{"compound": "Ir3Zn5", "space_group": "Cmmm", "method": "r²SCAN", "shear modulus [GPa]": 65, "Young's modulus [GPa]": 175}
{"compound": "LaIr5Si2", "space_group": "Immm, No. 71", "method": "r²SCAN", "shear modulus [GPa]": 89, "Young's modulus [GPa]": 237}
{"compound": "Hf3C2O", "space_group": "C2/m, No. 12", "method": "GGA-PBEsol", "shear modulus [GPa]": 159, "Young's modulus [GPa]": 389}
{"compound": "Ti5B6", "space_group": "Cmmm, No. 65", "method": "r²SCAN", "shear modulus [GPa]": 218, "Young's modulus [GPa]": 495}
{"compound": "Sn3F8", "space_group": "P2_1/c, No. 14", "method": "r²SCAN+rVV10", "shear modulus [GPa]": 18, "Young's modulus [GPa]": 46}
{"compound": "Hf3Fe8Sn", "space_group": "R3m, No. 160", "method": "r²SCAN", "shear modulus [GPa]": 87, "Young's modulus [GPa]": 221}
{"compound": "tephroite (Mn2SiO4)", "method": "r²SCAN+U", "shear modulus [GPa]": 53, "Young's modulus [GPa]": 140, "measured": "shear modulus 54.6 GPa (olivine, single crystal, 298 K, Hill average of single-crystal constants, resonance)"}
{"compound": "Ca2Pd2Si", "space_group": "C2/c", "method": "r²SCAN+rVV10", "shear modulus [GPa]": 31, "Young's modulus [GPa]": 82}
{"compound": "PrNi2Si2", "space_group": "I4/mmm, No. 139", "method": "r²SCAN", "shear modulus [GPa]": 74, "Young's modulus [GPa]": 187}
{"compound": "CsSb", "space_group": "P212121", "method": "r²SCAN+rVV10", "shear modulus [GPa]": 5, "Young's modulus [GPa]": 14}
{"compound": "ZrTi2Te", "space_group": "I-4, No. 82", "method": "r²SCAN", "shear modulus [GPa]": 47, "Young's modulus [GPa]": 124}
{"compound": "Sr5Cr5O14", "space_group": "R-3m, No. 166", "method": "r²SCAN", "shear modulus [GPa]": 70, "Young's modulus [GPa]": 179}
{"compound": "B2 LuIr", "space_group": "Pm-3m, No. 221", "method": "r²SCAN", "shear modulus [GPa]": 43, "Young's modulus [GPa]": 119}
{"compound": "In2SnTe", "space_group": "R3m", "method": "r²SCAN+rVV10", "shear modulus [GPa]": 14, "Young's modulus [GPa]": 37}
{"compound": "La16MoPd15Sb32", "space_group": "I-42m, No. 121", "method": "r²SCAN+rVV10", "shear modulus [GPa]": 31, "Young's modulus [GPa]": 82}
{"compound": "Zn4P6ON12", "space_group": "I-43m, No. 217", "method": "r²SCAN+rVV10", "shear modulus [GPa]": 90, "Young's modulus [GPa]": 230}
{"compound": "B1 NbC", "method": "GGA-PBEsol", "shear modulus [GPa]": 217, "Young's modulus [GPa]": 532, "measured": "shear modulus 188 GPa (B1, 300 K), Young's modulus 580 GPa"}
{"compound": "Y3ScO", "space_group": "Pm-3m", "method": "r²SCAN+rVV10", "shear modulus [GPa]": 39, "Young's modulus [GPa]": 98}
{"compound": "Ca2Au3As", "space_group": "Fmmm, No. 69", "method": "r²SCAN", "shear modulus [GPa]": 19, "Young's modulus [GPa]": 51}
{"compound": "Au3Bi5Sb", "space_group": "P31m", "method": "r²SCAN+D4", "shear modulus [GPa]": 14, "Young's modulus [GPa]": 39}
{"compound": "TlSrAsO4", "space_group": "P212121", "method": "r²SCAN", "shear modulus [GPa]": 33, "Young's modulus [GPa]": 84}
{"compound": "Y16Mo15O44(AsO4)", "space_group": "P-1", "method": "r²SCAN+U", "shear modulus [GPa]": 70, "Young's modulus [GPa]": 186}
{"compound": "UCo5", "space_group": "R-3m", "system": "no spin", "method": "r²SCAN", "shear modulus [GPa]": 34.7, "Young's modulus [GPa]": 99.1}
{"compound": "Hf2TlC", "space_group": "P63/mmc", "method": "r²SCAN", "shear modulus [GPa]": 93, "Young's modulus [GPa]": 228}